First-principles data

| crystal | system | theory | remark | result |
|---|---|---|---|---|
| F_i defect in amorphous Ga-Zn oxide, cation ratio Ga:Zn = 2:1 | site where it relaxes to a fluoride ion in charge state -1, d(F–Zn) = 2.01, 2.20 Å, d(F–Ga) = 2.07 Å, E_F = E_CBM, μ_F = ½E(F2) | DFT-HSE06 | a learned potential made the glass; not checked against measurements; one site in one model; includes a lasting rearrangement of the glass | formation energy (charge -1) -3.52 eV |
| the aqueous cleavage of the Al-N bond of AlCl2(H2O)-NHAl(OH)2(H2O) (a cluster model of AlN) by HF2⁻ | 3 further explicit waters, etchant at 1 mol/L, a path on which the metal first binds the new group | LC-ωPBE-D3(BJ)/SMD//B3LYP-D4 | this method missed its lab check; the metal has fewer neighbors than in many solids, so may react far more easily than its film; the metal may hold too few waters; ωB97M-V's barriers on metals are below measured ones; forms with a further bridge, which can be much lower, were left out | Gibbs energy barrier at 25 °C (largest rise from the reactants or any minimum reached first) 51.1 kJ/mol; log10 of the Eyring rate per bond in s⁻¹ (25 °C, 1 mol/L of etchant) 3.8 |